{"compound": "ReSeTe", "space_group": "P3m1", "system": "on the lattice of CrSeTe", "method": "vdW-DF-cx", "net magnetic moment μ [Bohr magnetons per atom]": 0.33}
{"compound": "CrCu₃Te₂Se₂", "space_group": "Cmm2", "method": "HISS", "net magnetic moment μ [Bohr magnetons per atom]": 0.13}
{"compound": "FrMnBr₃", "space_group": "P6₃/mmc", "method": "r2SCAN", "remark": "not the ground state", "net magnetic moment μ [Bohr magnetons per atom]": 1.00}
{"compound": "Mo3Ge2Sn", "space_group": "P3m1", "method": "optB88-vdW", "net magnetic moment μ [Bohr magnetons per atom]": 0.23}
{"compound": "MnGaAl", "space_group": "P4₂/mmc", "method": "HSE06", "net magnetic moment μ [Bohr magnetons per atom]": 1.03}
{"compound": "TiAlO₃", "space_group": "R3̄", "method": "r2SCAN+D3(BJ)-ATM", "net magnetic moment μ [Bohr magnetons per atom]": 0.20}
{"compound": "HfCo₂Au", "space_group": "P4/mmm", "method": "PBEsol", "net magnetic moment μ [Bohr magnetons per atom]": 0.21}
{"compound": "ErRh2PtB", "space_group": "P4/mmm", "method": "PBEsol+SOC", "net magnetic moment μ [Bohr magnetons per atom]": 0.54}
{"compound": "MnFeAl₄", "space_group": "P4/mmm", "method": "SOGGA", "net magnetic moment μ [Bohr magnetons per atom]": 0.16}
{"compound": "La₂Co₂NiPtAs₄", "space_group": "C222", "method": "TM", "net magnetic moment μ [Bohr magnetons per atom]": 0.27}
{"compound": "Ba₂CoO₃", "space_group": "Immm", "method": "PBEsol", "net magnetic moment μ [Bohr magnetons per atom]": 0.25}
{"compound": "Sc₅FeSe₆", "space_group": "P3̄1m", "method": "PBEsol+SOC", "remark": "not the ground state", "net magnetic moment μ [Bohr magnetons per atom]": 0.18}
{"compound": "CaCo₂O₆", "space_group": "P3̄1m", "system": "on the lattice of CaIr2O6", "method": "TASK", "net magnetic moment μ [Bohr magnetons per atom]": 0.44}
{"compound": "γ′-Ni₃Al", "space_group": "Pm3̄m", "system": "+1.6% biaxial strain in the (001) plane", "method": "WC", "net magnetic moment μ [Bohr magnetons per atom]": 0.10, "experiment": "unstrained Ni3Al (L12, Pm-3m): saturation moment per atom 0.0575 μB"}
{"compound": "Sc₂MnFeAu₈", "space_group": "I4/mmm", "method": "r2SCAN+rVV10", "net magnetic moment μ [Bohr magnetons per atom]": 0.64}
{"compound": "Mn₂Au₃Cu", "space_group": "P4/mmm", "method": "PBEsol", "net magnetic moment μ [Bohr magnetons per atom]": 0.00}
{"compound": "EuOCl", "space_group": "R3̄m", "method": "HISS", "net magnetic moment μ [Bohr magnetons per atom]": 2.00}
{"compound": "Ag₄Ni", "space_group": "C2/m", "method": "LDA", "remark": "doubtful", "net magnetic moment μ [Bohr magnetons per atom]": 0.00}
{"compound": "L10 IrMn", "space_group": "P4/mmm", "system": "+0.75% uniaxial strain along [001]", "method": "LDA", "net magnetic moment μ [Bohr magnetons per atom]": 0.00}
{"compound": "CdHg2MnS4", "space_group": "Cm", "method": "optB88-vdW", "remark": "not the ground state", "net magnetic moment μ [Bohr magnetons per atom]": 0.62}
{"compound": "Co₈B₃C", "space_group": "P422", "method": "MS0", "net magnetic moment μ [Bohr magnetons per atom]": 0.86}
{"compound": "Gd₃ScO", "space_group": "Pm3̄m", "system": "at 3 GPa", "method": "HISS", "remark": "not the ground state", "net magnetic moment μ [Bohr magnetons per atom]": 4.96}
{"compound": "Mn3PtC", "space_group": "P-4m2", "method": "rev-vdW-DF2", "net magnetic moment μ [Bohr magnetons per atom]": 0.00}
{"compound": "ZnGdPtGe₂", "space_group": "I4̄m2", "method": "PBEsol", "net magnetic moment μ [Bohr magnetons per atom]": 1.39}